Computed values

Task: estimate the PET-OMat-S (machine-learned potential) result for CoPtGeSi (Pmm2).
Answer: bulk elastic modulus 174 GPa

Q: What does r²SCAN give for Cd2SSe (P3m1)?
A: The bulk elastic modulus is 56 GPa.

Task: estimate the GGA-PBE result for CdMnTe2 (R3m) (remark: not the ground state).
Answer: bulk elastic modulus 37 GPa
Measurements on Cd0.5Mn0.5Te (alloy, zincblende, F-43m) find a bulk modulus of 40 GPa (ultrasonic).

Task: estimate the PET-OMat-S+D3(BJ) (machine-learned potential) result for CdZnS2 (P3m1).
Answer: bulk elastic modulus 65 GPa